Ru(acac)2(CO)2* → Ru(acac)(CO)2* + acac* on Ru(10-15)/CO (5.9 CO per nm²), 1.69 nm² cell, acac: acetylacetonate
functional: r²SCAN+rVV10//rev-vdW-DF2
remark: the same calculation in rev-vdW-DF2 missed its lab check on clean surfaces' barriers; the clean surface was searched harder than the layer; DFT didn't follow the whole path; it binds differently on the clean surface; the clean surface's value is doubtful
TS energy shift, covered minus clean surface, gas-referenced: 1.86 eV

dissociation of adsorbed N2H4 into NH2NH* and H* on Rh(111) bearing 1.3 hexafluoroacetylacetonate per nm², 1.57 nm² cell, hfac: hexafluoroacetylacetonate
functional: optB88-vdW//rev-vdW-DF2
remark: the same calculation in rev-vdW-DF2 missed its lab check on clean surfaces' barriers; the clean surface's cell may differ in width
TS energy shift, covered minus clean surface, gas-referenced: -0.39 eV

bond scission in Al(CH3)3* to give Al(CH3)2* and CH3* on Mo(321) with a pre-existing N(CH3)2 adlayer of density 3.6 nm⁻², 1.11 nm² of surface per periodic cell
functional: RPBE//rev-vdW-DF2
remark: the layer rearranges into a higher form than its reference, and a lower one may exist; the clean surface's value is doubtful
TS energy shift, covered minus clean surface, gas-referenced: 3.04 eV